Calculated properties

Al₃MoO₆ (space group R3) was studied in r²SCAN+U, where its calculated direct gap Eg^dir equals 4.55 eV and its calculated energy gap including spin-orbit interaction equals 4.42 eV. Interstitial He in HfNb5S8 (space group Pm) was studied in DFT (r2SCAN), where its binding energy of an extra helium atom to the host lattice equals 0.25 eV, its effective volume of one added helium atom equals 4.1 Å^3 and its net cell magnetic moment change ΔM for one added He atom equals 0.00 μB. Cs₂Na (space group P3̄m1) was studied in r²SCAN+rVV10, where its volume per atom equals 90 Å³ per atom. Ac6WO12 (space group R-3) was studied in r²SCAN+rVV10, where its splitting between the lowest and next conduction bands at the conduction band minimum equals 0.20 eV, its minimum energy spacing between the highest and second-highest valence bands near the band edge equals 0.00 eV, its smallest principal effective mass of holes equals 4.83 m_0, its hole effective mass in the heaviest direction equals 9.38 m_0, its depth of the highest opposite-spin valence state below the valence band maximum equals 0.00 eV and its vertical energy spacing from the valence band edge to the next band below equals 0.13 eV. Nb₃IrB₄ (space group P6̄m2) was studied in DFT (r2SCAN), where its bulk modulus B0 equals 278 GPa. Fe₆GaTe₂ (space group Cmcm) was studied in a learned potential, on slabs that it relaxed and DFT didn't, where its mean surface energy γ of the equilibrium morphology (slabs relaxed by ML force field, not by DFT) equals 0.75 J m⁻², its percentage area of the dominant form in the equilibrium habit, from slabs optimised with a machine-learned interatomic potential and not DFT equals 72 %, its flatness of the Wulff polyhedron based on surface slabs relaxed only with a machine-learned force field equals 1.44, its Wulff shape elongation (MLIP-relaxed slabs, no DFT relaxation) equals 1.62 and its Wulff shape sphericity (MLIP-relaxed slabs, no DFT relaxation) equals 0.81. Li₄Cu₂SbAsS₈ (space group P1) was studied in DFT (r2SCAN), where its calculated direct gap Eg^dir equals 1.40 eV. Within DFT (r2SCAN), CrSiTeO₈ (space group C222₁) is found to have a magnetic moment per atom of 0.0 Bohr magnetons per atom. Within DFT (r2SCAN), Ni₂PtAl₃ (space group P3̄m1) is found to have a bulk modulus B0 of 185 GPa. Cu₂HgSnSe₃S (space group Cm) was studied in r²SCAN+rVV10, where its theoretical density equals 6.34 g cm⁻³, its energy relative to competing phases equals 17 meV/atom, its cohesive energy (E_coh) equals 3.29 eV/atom and its total DOS at the Fermi energy equals 0.01 per eV per atom. Ba₃In₆Al₆Si₆O₃₂F₂ (space group P1̄) was studied in DFT (r2SCAN), where its volume per atom equals 14 Å³ per atom. Within r²SCAN+rVV10, Cuᵢ in CdIn₂Zr₂S₈ (space group Imm2) (remark: may include the filling of a band) is found to have a binding energy of an extra copper atom to the host lattice of 0.06 eV. Within an optimally tuned hybrid with spin-orbit coupling, GeSi₅ (space group Pbam) is found to have a calculated band-gap energy of 1.5 eV. Within DFT (PBEsol), AcCuSb₂ (space group I4/mmm) is found to have a bulk modulus B0 of 70 GPa. Within DFT (r2SCAN), KLiSi₁₀O₂₁ (space group P2/c) is found to have a formation enthalpy of -2.9 eV/atom. BeZn₂Si₃As₆ (space group C2) was studied in DFT (r2SCAN), where its rigidity modulus equals 53 GPa and its elastic modulus equals 130 GPa. Mg₂RhAgSb₂ (space group P2₁/m) was studied in r²SCAN+rVV10, where its bulk modulus B0 equals 81 GPa. Hf₁₉C₁₂Te₅ (space group P3m1) was studied in DFT (r2SCAN), where its volume per atom equals 16 Å³ per atom. LiBaPt (space group P4/nmm) was studied in r²SCAN+rVV10, where its theoretical density equals 7.80 g cm⁻³, its energy relative to competing phases equals -7 meV/atom, its cohesive energy (E_coh) equals 3.92 eV/atom and its total DOS at the Fermi energy equals 0.48 per eV per atom. Within r²SCAN+rVV10, the (202̄3) surface of AuHg₂ (space group P6₃/mmc) (remark: perhaps lowered by a distortion) is found to have a surface energy σ of 0.5 J m⁻². gallium(III) chloride (space group P2₁/c) was studied in optB86b-vdW, where its formation enthalpy equals -1.3 eV/atom. In experiments on GaCl3 (phase not stated), the formation enthalpy is -524.7 kJ/mol, or -1.36 eV/atom (298 K). Mg₂Sc₂Ti₂O₉ (space group P3̄c1) was studied in hybrid DFT (HSE06), where its calculated direct gap Eg^dir equals 4.72 eV, its theoretical density equals 3.95 g cm⁻³ and its energy relative to competing phases equals 65 meV/atom. Na4TiO4 (space group Cmcm) was studied in PBE0, where its volume per atom equals 14 Å³ per atom. K₆Si₂H₅S₄F (space group P2₁) was studied in the Bethe-Salpeter equation (on r²SCAN's bands), where its S1 exciton binding energy (BSE) equals 1.019 eV, its E(first bright exciton) − E(S1) equals 0.000 meV, its splitting between the lowest singlet and the first non-dark singlet equals 0.000 meV and its singlet–triplet energy gap ΔEST equals 510.6 meV.